DFT (r2SCAN) predicts that trigonal SrMgCu2Ga2 [P-3m1, trigonal] has a ΔHf of -0.33 eV atom⁻¹. DFT-PBEsol predicts that monoclinic NbV2Cr21 [C2/m, monoclinic] has a ΔHf of 0.00 eV atom⁻¹. DFT (r2SCAN) predicts that orthorhombic Mn3Ru2CoAs3 [Amm2, orthorhombic] has a ΔHf of -0.36 eV atom⁻¹. DFT (LDA) predicts that a sheet of Sb4S2SeTe3 [Cm] (1 layer) (remark: doubtful: it includes the strain energy of another functional's geometry) has a ΔHf of -0.13 eV atom⁻¹. DFT (r2SCAN) predicts that Pd6MgIn [Cmmm] has a ΔHf of -0.48 eV atom⁻¹. BEEF-vdW predicts that rhombohedral Ir3Co4 [R3m, rhombohedral] (remark: doubtful: it includes the strain energy of another functional's geometry) has a ΔHf of 0.10 eV atom⁻¹. r2SCAN+D3(BJ) predicts that rhombohedral TiSnPtS6 [R3, rhombohedral] has a ΔHf of -0.83 eV atom⁻¹. DFT (r2SCAN) gives orthorhombic Na4MgZnCl4Br4 [Immm, orthorhombic] a ΔHf of -1.83 eV atom⁻¹. SOGGA gives trigonal Zn3Ru2OsF18 [P3, trigonal] (remark: doubtful: the cell isn't fully relaxed) a ΔHf of -1.79 eV atom⁻¹. DFT-PBEsol gives tetragonal Zr2NbSi2 [P4/mbm, tetragonal] a ΔHf of -0.93 eV atom⁻¹. DFT (r2SCAN) predicts that Sn3Si2C [Cm] has a ΔHf of 0.45 eV atom⁻¹. DFT-PBEsol gives hexagonal Hf4AuGeN2 [P-6m2, hexagonal] a ΔHf of -1.21 eV atom⁻¹. r2SCAN+SOC predicts that monoclinic Au6AgIn3 [P2_1/m, monoclinic] (remark: doubtful: it includes the strain energy of another functional's geometry) has a ΔHf of -0.17 eV atom⁻¹. vdW-DF3-opt2 gives tetragonal Sr2Pt4Zn3Al [P-4m2, tetragonal] (remark: doubtful: it includes the strain energy of another functional's geometry) a ΔHf of -0.76 eV atom⁻¹. DFT-PBEsol predicts that monoclinic In4Al4P6SbAs [Cm, monoclinic] has a ΔHf of -0.28 eV atom⁻¹. DFT-PBEsol predicts that AuInBi [P3m1] has a ΔHf of -0.13 eV atom⁻¹. DFT (r2SCAN) gives NaBeP [P-6m2] a ΔHf of -0.57 eV atom⁻¹. hybrid DFT (HSE06) gives tetragonal MgScNi [P4/mmm, tetragonal] (remark: doubtful: it includes the strain energy of another functional's geometry) a ΔHf of -0.26 eV atom⁻¹. hybrid DFT (HSE06) gives rhombohedral YScCSe [R3m, rhombohedral] a ΔHf of -1.30 eV atom⁻¹. PET-OMat-S (machine-learned potential) predicts that Pb3GeSe6 [Pm] (remark: doubtful: it includes the strain energy of another functional's geometry) has a ΔHf of -0.28 eV atom⁻¹. MS1 predicts that monoclinic Hf4SeS3Te4 [Cm, monoclinic] (remark: doubtful: it includes the strain energy of another functional's geometry) has a ΔHf of -1.17 eV atom⁻¹. WC predicts that Nb2W4C3N3 [P3m1] (remark: doubtful: it includes the strain energy of another functional's geometry) has a ΔHf of -0.61 eV atom⁻¹. hybrid DFT (HSE06) gives Pt3Cu2In [Cmmm] (remark: doubtful: it includes the strain energy of another functional's geometry) a ΔHf of -0.41 eV atom⁻¹. r2SCAN+rVV10 gives rhombohedral Cs5CuSb2 [R-3m, rhombohedral] a ΔHf of -0.52 eV atom⁻¹. hybrid DFT (HSE06) gives orthorhombic BTO [C222_1, orthorhombic] a ΔHf of -3.24 eV atom⁻¹. When BaTiO3 (P4mm) is measured, the formation enthalpy is -1659.8 kJ/mol (298 K). MACE-MPA-0 (machine-learned potential) gives Sn4Ge6S2TeSe7 [Pm] (remark: doubtful: it relaxed to a cell whose proportions differ from the given one's by over 8%) a ΔHf of -0.29 eV atom⁻¹. DFT (r2SCAN) predicts that monoclinic PbHf3O7 [P2_1/m, monoclinic] has a ΔHf of -3.40 eV atom⁻¹. hybrid DFT (HSE06) predicts that monazite-type strontium selenate has a ΔHf of -1.74 eV atom⁻¹. Experiment gives SrSeO4 (P21/c) a formation enthalpy of -1143 kJ/mol (298 K). WC gives orthorhombic BaAl4O7 [Pmn2_1, orthorhombic] (remark: doubtful: it includes the strain energy of another functional's geometry) a ΔHf of -3.03 eV atom⁻¹. DFT (LDA) predicts that Rb2CdCl2Br2 [I4/mmm] (remark: doubtful: it includes the strain energy of another functional's geometry) has a ΔHf of -1.69 eV atom⁻¹. DFT-PBEsol predicts that cubic Ni3PtCu12 [Im-3m, cubic] has a ΔHf of -0.02 eV atom⁻¹. DFT (LDA) predicts that trigonal RbScHgF6 [P312, trigonal] (remark: doubtful: it includes the strain energy of another functional's geometry) has a ΔHf of -3.13 eV atom⁻¹.